Calculated properties

Ba2SrHf3O9 in Cmmm by DFT (PBEsol) => volume 14.1 Å^3/atom